{"formula": "MnGaAl", "sg": "P42/mmc", "case": "neutral Mn-on-Al antisite, 24-atom cell", "xc": "DFT-PBEsol", "remark": "doubtful: two programs disagree under PBEsol", "net spin moment of the cell [μB]": 11.9}
{"formula": "Ta5In intermetallic", "sg": "C2/m, monoclinic", "case": "vanadium substitutional on Ta (site 1 of 3), on 1 of 20 sublattice sites", "xc": "DFT-HSE06", "density of states within about 0.4 eV of the Fermi level [states/eV per atom]": 0.604}
{"formula": "NiAs-type titanium monosulfide", "case": "Sb_{Ti} defect, on 1 of 18 sublattice sites", "xc": "DFT (LDA)", "remark": "doubtful: it includes the strain energy of another functional's geometry", "substitution energy [eV]": 5.93}
{"formula": "Ga8P2As5Sb", "sg": "Pm, monoclinic", "case": "Al_{Ga} defect (site 5 of 8), on 1 of 16 sublattice sites", "xc": "BEEF-vdW", "remark": "doubtful: it includes the strain energy of another functional's geometry", "substitution energy [eV]": -0.28}